Computed values

antipolar o-HfO2 (100) film (Pbca, freestanding, 4 cation layers thick), indexed with a = 10.0 Å, b = 5.2 Å, c = 5.0 Å, no adsorbates
functional: r²SCAN+rVV10
remark: not checked against measurements; it may have no barrier to the lower form; only metastable
specific surface energy (mean of both faces): 2.36 J/m2
ΔE_tot w.r.t. the bulk P21/c phase: 993.4 meV per cation
energy relative to the most stable structure found for this film: 143 meV per cation
absolute value of the vacuum-level discontinuity across the film: 0.00 eV

a free-standing (-111) film of 6 cation layers cut from monoclinic (P21/c) ZrO2, bare
functional: one-shot HSE06 on r²SCAN+rVV10 orbitals and geometries
remark: not checked against measurements
specific surface energy (mean of both faces): 1.04 J/m2
ΔE_tot w.r.t. the bulk P21/c phase: 240.3 meV per cation

freestanding (-111)-oriented monoclinic Hf0.5Zr0.5O2 (P21/c) thin film with a thickness of 5 cation layers, layered Hf/Zr ordering, 4 adsorbed H2O per face, 44 Å² surface cell
functional: LDA on r²SCAN+rVV10 geometries
remark: the same calculation in r2SCAN+rVV10 missed its lab check
specific surface energy (mean of both faces, relative to the crystal and free H2O at 0 K): -0.83 J/m2
E_ads per H2O on the clean slab (negative if exothermic): -1.492 eV